Simulation summary

Compound & System & Theory & Remark & Average bond length of 2-fold coordinated surface O [Å] & avg. Bader charge of surface O (CN = 2) [e] & Average bond length of 3-fold coordinated surface O [Å] & avg. Bader charge of surface O (CN = 3) [e] \\
\hline
freestanding HfO₂ membrane with (210) faces and 8 cation layers, derived from the antipolar orthorhombic Pbca polymorph & Miller indices referred to a 10.0 × 5.2 × 5.0 Å cell, clean surface & r2SCAN+rVV10 & not checked against measurements & 1.99 & -1.25 & 2.10 & -1.31 \\